| compound | space group | method | density of states within about 0.2 eV of the Fermi level [states/eV per atom] |
|---|---|---|---|
| TiW₂NiSi₄ | Pm, monoclinic | PBEsol | 0.671 |
| Ti4TaC5 | I4/m | revTPSS | 0.221 |